compound; case; functional; remark; result
polar o-HfO2 with 6.25% of the cations replaced by Ti; single-domain (111) epitaxial film at 0% in-plane biaxial strain, single Hf30Ti2O64 SQS, 1 ∥ long axis, 3 ∥ polarization defined relative to the fluorite phase; LDA; not checked against measurements; "piezoelectric stress constant e33 -1.54 C m⁻²; piezoelectric stress constant e31 -1.57 C m⁻²; piezoelectric stress constant e32 -1.53 C m⁻²; piezoelectric stress constant e15 -0.26 C m⁻²; piezoelectric stress constant e24 0.75 C m⁻²"
wurtzite GaN with La on 8.33% of the cation sites; (0001) film at -3% biaxial strain, one quasi-random Ga44La4N48 cell, single domain; r²SCAN; not checked against measurements; "piezoelectric stress constant e33 0.46 C m⁻²; piezoelectric stress constant e31 -0.71 C m⁻²; piezoelectric stress constant e15 -0.54 C m⁻²; substrate-clamped piezoelectric coefficient (e31,f) -0.85 C m⁻²"
Ca and Zr co-doped wurtzite AlN (16.7% and 16.7% of cation sites, respectively); fully relaxed, single Al32Ca8Zr8N48 SQS, single domain; r²SCAN; not checked against measurements; "piezoelectric stress constant e33 1.67 C m⁻²; piezoelectric stress constant e31 -0.75 C m⁻²; piezoelectric stress constant e15 -0.32 C m⁻²; substrate-clamped piezoelectric coefficient (e31,f) -1.60 C m⁻²"
wurtzite AlN with Sc on 37.5% of the cation sites; stress-free, one quasi-random Al30Sc18N48 cell, single domain; r2SCAN+rVV10; -; "piezoelectric stress constant e33 2.60 C m⁻²; piezoelectric stress constant e31 -0.76 C m⁻²; piezoelectric stress constant e15 -0.24 C m⁻²; substrate-clamped piezoelectric coefficient (e31,f) -2.63 C m⁻²"
Mg and Zr co-doped wurtzite GaN (8.33% and 8.33% of cation sites, respectively); fully relaxed, single Ga40Mg4Zr4N48 SQS, single domain; HSE06; not checked against measurements; "piezoelectric stress constant e33 1.23 C m⁻²; piezoelectric stress constant e31 -0.47 C m⁻²; piezoelectric stress constant e15 -0.29 C m⁻²; substrate-clamped piezoelectric coefficient (e31,f) -0.88 C m⁻²"
Gd-doped polar orthorhombic ZrO2 (Pca2₁) with Gd on 6.25% of cation sites and charge-compensating vacancies on 1.56% of O sites; single-domain (001) epitaxial film at +1% in-plane biaxial strain, single Zr30Gd2O63 SQS, 1 ∥ long axis, 3 ∥ polarization defined relative to the fluorite phase; PBEsol; not checked against measurements; "piezoelectric stress constant e33 -1.49 C m⁻²; piezoelectric stress constant e31 -1.41 C m⁻²; piezoelectric stress constant e32 -1.58 C m⁻²; piezoelectric stress constant e15 -0.19 C m⁻²; piezoelectric stress constant e24 0.79 C m⁻²"
polar orthorhombic (Pca21) Hf0.5Zr0.5O2 with Ca on 3.12% of the cation sites and compensating vacancies on 1.56% of the O sites; (111) film at -2% biaxial strain, one quasi-random Zr16Hf15CaO63 cell, single domain, axis 1 the long one and 3 along the polarization as counted from fluorite; r²SCAN; not checked against measurements; "piezoelectric stress constant e33 -1.61 C m⁻²; piezoelectric stress constant e31 -1.11 C m⁻²; piezoelectric stress constant e32 -1.72 C m⁻²; piezoelectric stress constant e15 -0.14 C m⁻²; piezoelectric stress constant e24 0.69 C m⁻²"
polar orthorhombic (Pca21) HfO2 with Lu on 6.25% of the cation sites and Ta on 6.25% of the cation sites; zero stress, single Hf28Lu2Ta2O64 SQS, single domain, axis 1 ∥ long axis, axis 3 ∥ P (fluorite reference); PBEsol; not checked against measurements; "piezoelectric stress constant e33 -1.32 C m⁻²; piezoelectric stress constant e31 -1.59 C m⁻²; piezoelectric stress constant e32 -1.39 C m⁻²; piezoelectric stress constant e15 -0.23 C m⁻²; piezoelectric stress constant e24 0.70 C m⁻²"
Ba-doped polar orthorhombic HfO2 (Pca2₁) with Ba on 6.25% of cation sites and charge-compensating vacancies on 3.12% of O sites; single-domain (001) epitaxial film at 0% in-plane biaxial strain, single Hf30Ba2O62 SQS, 1 ∥ long axis, 3 ∥ polarization defined relative to the fluorite phase; PBEsol; not checked against measurements; "piezoelectric stress constant e33 -1.43 C m⁻²; piezoelectric stress constant e31 -1.56 C m⁻²; piezoelectric stress constant e32 -1.76 C m⁻²; piezoelectric stress constant e15 -0.33 C m⁻²; piezoelectric stress constant e24 0.46 C m⁻²"
wurtzite Al0.67Sc0.33N with La on 16.7% of the cation sites; stress-free, one quasi-random Al24Sc16La8N48 cell, single domain; LDA; not checked against measurements; "piezoelectric stress constant e33 2.35 C m⁻²; piezoelectric stress constant e31 -0.76 C m⁻²; piezoelectric stress constant e15 -0.55 C m⁻²; substrate-clamped piezoelectric coefficient (e31,f) -2.25 C m⁻²"
ZnO (wurtzite), Be content 8.33% of cation sites; fully relaxed, single Zn44Be4O48 SQS, single domain; PBEsol; not checked against measurements; "piezoelectric stress constant e33 1.20 C m⁻²; piezoelectric stress constant e31 -0.63 C m⁻²; piezoelectric stress constant e15 -0.48 C m⁻²; substrate-clamped piezoelectric coefficient (e31,f) -1.21 C m⁻²"
wurtzite AlN:La with 8.33% cation substitution and La columns running along the c axis; Al44La4N48 periodic cell, no epitaxial constraint, relaxed lattice, free of domain walls; PBEsol; not checked against measurements; "piezoelectric stress constant e33 1.14 C m⁻²; piezoelectric stress constant e31 -0.55 C m⁻²; piezoelectric stress constant e15 -0.51 C m⁻²; substrate-clamped piezoelectric coefficient (e31,f) -0.86 C m⁻²"